Calculations on LiCu (space group #123) with MACE-MPA-0 (machine-learned potential) (remark: doubtful: the cell and its end members may not have kept one structure) yield an enthalpy of mixing ΔH_mix with respect to pure Fm3̄m lithium and Fm3̄m copper of -24.66 meV atom⁻¹.